DFT results

| crystal | symmetry | system | method | energy of substitution [eV] |
|---|---|---|---|---|
| monoclinic Ga$_8$Ru$_3$Y$_3$ | C2/m | Pt$_{\mathrm{Ru}}$ center (4-fold site), 1 in 6 | PBEsol | -1.38 |